Calculated properties

formula	space group	functional	maximum atom-resolved spin moment [μB]
CuCoNbO₄	P4₁22	PBE+U	2.690